r²SCAN+SOC predicts that a two-dimensional (2D) nanosheet of AgCdSb₃ (space group I4mm) (layer number N = 1) has a computed band gap of 0.00 eV.

PBE gives the (10-10) surface of NbMn (space group R-3m) (6.0 Å film) (remark: doubtful) a computed band gap of 0.00 eV.